Computed values

We ran r2SCAN+U on O₂₂Sn₅W₈ (space group P6₃/m) and found that its mean Bader charge (Sn) is 1.48 e, its mean Bader charge (W) is 2.37 e and its mean Bader charge (O) is -1.20 e.
We ran r2SCAN meta-GGA on BaSrCa2 (space group F-43m) and found that its mean Bader charge (Ba) is 0.52 e, its mean Bader charge (Sr) is 0.60 e and its mean Bader charge (Ca) is -0.56 e.